Computed values

Ta2Te8ICl in P1
functional: PET-OMAD-S+D3(BJ) (machine-learned potential)
bulk modulus K: 37 GPa